First-principles data

[r2SCAN+rVV10] Mn2Ga2S5 [P-3m1]: mass per unit volume = 3.83 g/cm^3, energy above the convex hull of competing phases = 14 meV/atom, crystal binding energy relative to isolated atoms = 4.10 eV per atom [measured: density = 3.73 g/cm³ (trigonal)]
[DFT (r2SCAN)] Li5NdB16O28 [P1]: mass per unit volume = 2.76 g/cm^3, energy above the convex hull of competing phases = 36 meV/atom
[r2SCAN+rVV10] Tl2WMoO8 [P3]: mass per unit volume = 6.61 g/cm^3, energy above the convex hull of competing phases = 70 meV/atom, crystal binding energy relative to isolated atoms = 5.24 eV per atom
[DFT (r2SCAN)] Zr3Zn [I4/mmm]: mass per unit volume = 6.85 g/cm^3, energy above the convex hull of competing phases = 45 meV/atom, crystal binding energy relative to isolated atoms = 4.75 eV per atom, D(EF) = 0.53 per eV per atom